Calculated properties

tetragonal Ir₂MnCr (P4/mmm); r2SCAN; reflectance (λ = 450 nm) 66 %; reflectance (λ = 550 nm) 62 %; reflectance (λ = 633 nm) 59 %; reflectance (λ = 650 nm) 59 %
orthorhombic NbInMg₂N₄ (Pmn2₁); r2SCAN; E above hull 34 meV per atom; E_coh per atom 4.85 eV/atom; theoretical density 4.73 g/cm3
monoclinic FeNaRbCl₄ (P2₁); r2SCAN+U+rVV10; electron effective mass m_n* (density of states) 14 mₑ; effective density of states in the conduction band at 300 K 1.3e+21 cm⁻³; gap to the next-higher conduction band in the same spin channel 0.19 eV; m*_DOS,h 25 mₑ; valence-band effective DOS at 300 K 3.2e+21 cm⁻³; energy offset ΔE to the next same-spin valence band 0.82 eV
monoclinic PdNi₈Fe₂ (C2/m); r2SCAN; m(Fe) 3.10 μ_B; m(Pd) 0.24 μ_B
hexagonal GaPd₂ (P6₃/mmc); r2SCAN; bulk modulus B_0 169 GPa
tetragonal GaRuY₂C (P4/mmm); r2SCAN; L* value 78; CIELAB a* 4; CIELAB yellow-blue coordinate b* -5; CIELAB chroma C* 7
Sr3MgIn3 (C2/m); r2SCAN; Drude plasma frequency 2.60 eV; v_F,rms 3.41 ×10⁵ m/s; product of resistivity and mean free path 26.9 ×10⁻¹⁶ Ω m²; smallest intraband plasma frequency 1.95 eV; maximum plasma frequency 3.46 eV; ρλ product along the best axis 15.9 ×10⁻¹⁶ Ω m²
tetragonal SrNa₂P₄O₁₂ (P4/nbm); r2SCAN + spin-orbit coupling; energy separation of the spin-split valence bands 0.00 meV; coefficient α of the SOC-induced valence-band spin splitting 0.00 eV Å; magnitude of the conduction-band spin splitting 0.00 meV; conduction band spin splitting parameter α_c 0.00 eV Å
CoTe2O5 (Pbcn); r2SCAN+U; energy offset ΔE to the next same-spin valence band 0.38 eV
rhombohedral Sc₃Na₄SbSe₈ (R3̄m); r2SCAN; calculated energy gap 1.53 eV
trigonal Bi₂ZrHf₃As₂ (P3m1); r2SCAN; nearest-neighbour bond length d(Hf–As) 2.65 Å; nearest-neighbour bond length d(Zr–As) 2.68 Å; nearest-neighbour bond length d(Hf–Bi) 3.00 Å
tetragonal EuBa₃Br₈ (I4/mmm); r2SCAN+rVV10; electron eff. mass (ab plane) 0.63 mₑ; electron effective mass along [001] 0.75 mₑ
monoclinic SnTl₂K₂Br₆ (C2/m); r2SCAN+rVV10 shifted to the HSE06 gap; zero-frequency electronic refractive index 2.01; clamped-ion dielectric permittivity ε(∞) 4.05; n at 589 nm 2.12; birefringence in the long-wavelength limit 0.080; birefringence at a wavelength of 589 nm 0.127; Abbe number V_d 11
orthorhombic RuScSi (Pnma); r2SCAN; stiffness matrix element C44 67.4 GPa; stiffness matrix element C55 38.9 GPa; stiffness matrix element C66 84.1 GPa
LuCoC (P42/mmc); r2SCAN; barycentre of the filled part of the C 2p band referenced to the Fermi energy -3.67 eV
Hf2TiFe (Imm2); r2SCAN; Drude plasma frequency 2.75 eV; v_F,rms 2.67 ×10⁵ m/s; product of resistivity and mean free path 19.4 ×10⁻¹⁶ Ω m²; smallest intraband plasma frequency 2.08 eV; maximum plasma frequency 3.70 eV; ρλ product along the best axis 11.3 ×10⁻¹⁶ Ω m²